compound & system & functional & remark & energy of the separated products relative to the separated reactants [eV] \\
\hline
clean (0001) surface of ruthenium & reaction [C2H3O2]* + Ru(PhEt)(Et-chd) → [C2H3O2]Ru(PhEt)* + Et-chd (Ru(PhEt)(Et-chd) = (1-ethyl-1,4-cyclohexadiene)(ethylbenzene)ruthenium) at a full inhibitor layer of acetic acid (bound by AcOH → C2H3O2* + ½ H2; 7.6 per nm²), 1.57 nm² cell & optB88-vdW//r2SCAN+rVV10 & not checked against measurements & 1.89 \\